Calculated properties

* PtSeO4 (Cmcm), at 7.5 GPa: DFT-r2SCAN electron effective mass m* 0.53 mₑ
* ScAg2GaS4 (C2), C2 order: DFT-r2SCAN electron effective mass m* 0.36 mₑ